## periclase (magnesium oxide), vacancy–Li defect pair (V_O–Li_Mg), net charge -1 e
r2SCAN results
remark: leaves out electrons in basins with no nucleus
⟨q_Bader⟩ over 3 Mg atoms at 4.3 Å from the defect centre: 1.66 e

## zincblende gallium phosphide (F-43m), S–Mg defect pair (S_P–Mg_Ga), charge 0, atom: Mg with 3 P at 2.45 Å and 1 S at 2.47 Å, part of the defect
r2SCAN results
net Bader charge on Mg in the ground state: 1.56 e